formula, symmetry, case, functional, remark, "E_em^vert (e⁻ capture, initial q = +1) [eV]", vertical absorption energy for exciting an electron from the defect at charge 0 to the conduction band [eV], "vertical luminescence energy for valence-band hole capture, initial defect charge 0 [eV]", vertical photoionization energy for hole emission from charge state +1 [eV]
alpha-Al2O3, R-3c, "Y on Al's site next to a vacancy of O, net spin 1 μB at charge +1 and 0 μB at charge 0", DFT-r2SCAN, such energies were too low in their lab check, 2.16, 4.97, 2.18, 4.99